Calculated properties

Si2N2O (Cmc21), Ni on Si's site, in its lowest form at each charge by DD-r²SCAN (remark: not checked against measurements) -> trap level Et − Ev (-1/-2) 4.04 eV, shift per unit pressure of the (-1/-2) defect level measured from the valence band edge, ET − EV 33 meV/GPa, d[EC − ε(-1/-2)]/dP 30 meV/GPa
diamond cubic Si (Fd-3m), interstitial Mo, in its lowest form at each charge by HSE06 -> trap level Et − Ev (+1/0) 0.30 eV, shift per unit pressure of the (+1/0) defect level measured from the valence band edge, ET − EV -14 meV/GPa, d[EC − ε(+1/0)]/dP -4 meV/GPa; vs expt.: Si (Fd-3m): defect level above the valence band 0.28 eV (for Mo, donor, interstitial)
m-HfO2, Sr on the Hf site by r²SCAN with HSE06 band edges + a polaron self-interaction correction (remark: the host's gap may be too narrow; the carriers probably lie mostly on the host's atoms) -> trap level Et − Ev (-1/-2) 1.39 eV, trap depth Ec − Et (-1/-2) 4.29 eV
ordered GeSe0.75S0.25 (P-1), F interstitial, an ordered alloy by HSE06 (remark: a lower state may be missing; this method missed its lab check) -> trap level Et − Ev (+1/-1) 0.93 eV, trap depth Ec − Et (+1/-1) 0.54 eV
4H-SiC (P63mc), B on C's site next to B on C's site, in its lowest form at each charge by DD-r²SCAN (remark: not checked against measurements) -> trap level Et − Ev (0/-1) 1.22 eV, shift per unit pressure of the (0/-1) defect level measured from the valence band edge, ET − EV 7 meV/GPa, d[EC − ε(0/-1)]/dP -4 meV/GPa
Cr on Mo's site in free-standing monolayer 2H-MoS2 by r²SCAN+rVV10+SOC (remark: such values missed their lab check) -> trap level Et − Ev (+1/0) -0.30 eV, trap depth Ec − Et (+1/0) 2.03 eV, ε(+1/0) − E_vac -6.43 eV, trap level Et − Ev (0/-1) 1.64 eV, trap depth Ec − Et (0/-1) 0.09 eV, ε(0/-1) − E_vac -4.48 eV
2H-WSe2 (P63/mmc), Ba on W's site by G0W0@r²SCAN + r²SCAN+rVV10 relaxation energies (remark: not converged with the cell's size; not checked against measurements) -> trap level Et − Ev (0/-1) 0.39 eV, trap level Et − Ev (-1/-2) 1.03 eV
niobium atom replacing zirconium in a free-standing 1T-ZrSe2 monolayer by HSE06 (remark: such values missed their lab check) -> trap level Et − Ev (+1/0) 0.50 eV, trap depth Ec − Et (+1/0) 0.71 eV, ε(+1/0) − E_vac -5.68 eV, trap level Et − Ev (0/-1) 0.96 eV, trap depth Ec − Et (0/-1) 0.24 eV, ε(0/-1) − E_vac -5.21 eV